crystal & symmetry & case & theory & remark & result \\
\hline
Ca-Zn-Sn compound CaZnSn & P6_3/mmc & on the lattice of BaZnSn & r2SCAN-L & - & density of states within about 0.2 eV of the Fermi level 0.324 states/eV per atom \\
Mg-Rh-Zn compound MgRhZn & I4mm & - & DFT (PBEsol) & - & density of states within about 0.2 eV of the Fermi level 0.263 states/eV per atom; mean Fermi velocity 7.453 10⁵ m/s; shear modulus (Hill average) 54.39 GPa; Young's modulus (Hill average) 137.9 GPa; elastic constant C11 170.6 GPa; elastic constant C12 87.52 GPa \\
Y-Rh-Al compound YRh3Al2 & P6/mmm & on the lattice of YCu3Al2 & BEEF-vdW & - & density of states within about 0.2 eV of the Fermi level 0.632 states/eV per atom \\
Ge2RhSi3Zr3 & P-62m & - & r2SCAN+SOC & doubtful & density of states within about 0.2 eV of the Fermi level 0.473 states/eV per atom \\
Hf-Zr-Ag compound HfZr4Ag & P4/mmm & - & HSE06 hybrid DFT & - & density of states within about 0.2 eV of the Fermi level 0.890 states/eV per atom; shear modulus (Hill average) 46.71 GPa; Young's modulus (Hill average) 120.8 GPa; elastic constant C11 165.3 GPa; elastic constant C12 45.36 GPa; elastic constant C13 80.65 GPa \\
CaPtCu4 & P-6m2 & - & HSE06 hybrid DFT & - & density of states within about 0.2 eV of the Fermi level 0.266 states/eV per atom \\
CMn2Sb & P6_3/mmc & - & DFT (PBEsol) & - & density of states within about 0.2 eV of the Fermi level 0.803 states/eV per atom; spin polarisation near the Fermi level -28.62 %; elastic constant C11 200.9 GPa; elastic constant C12 100.2 GPa; elastic constant C13 24.49 GPa; elastic constant C33 75.88 GPa \\
Ta-Nb-Pt compound Ta2Nb2Pt & Cm & - & optB86b-vdW & - & density of states within about 0.2 eV of the Fermi level 0.813 states/eV per atom \\
Pd7Sn & Fm-3m & - & DFT (PBEsol) & - & density of states within about 0.2 eV of the Fermi level 1.214 states/eV per atom; shear modulus (Hill average) 50.52 GPa; Young's modulus (Hill average) 139.3 GPa; elastic constant C11 227.0 GPa; elastic constant C12 174.2 GPa; elastic constant C44 77.85 GPa \\
TiGe & P4/mmm & - & HSE06 hybrid DFT & - & density of states within about 0.2 eV of the Fermi level 0.398 states/eV per atom \\
ZrNiCuSi2 & I-4m2 & +2.4% uniaxial strain along [100], other dimensions held & HISS & - & density of states within about 0.2 eV of the Fermi level 0.188 states/eV per atom; energy relative to the unstrained cell 6.695 meV/atom; uniaxial stress, positive in tension 6.505 GPa \\
Ge2SiSn2 & R3m & at 6 GPa & DFT-LDA & - & density of states within about 0.2 eV of the Fermi level 0.116 states/eV per atom \\